Computed values

1. TaNb2O7F (space group #65), start: r²SCAN: GW (G0W0 from r2SCAN) calculated electronic band gap 3.38 eV
2. InGaGeS (space group #24): HSE calculated electronic band gap 0.91 eV
3. SrLaFeO4 (space group #107): HSE calculated electronic band gap 3.62 eV
4. thortveitite-type Sc2Ge2O7 (space group C2/m), interstitial Cu: r²SCAN Cu binding energy (one added atom) -3.66 eV, V(host + one Cu atom) − V(host) -4.4 Å³, difference in total cell magnetic moment (with minus without one interstitial Cu atom) 1 Bohr magnetons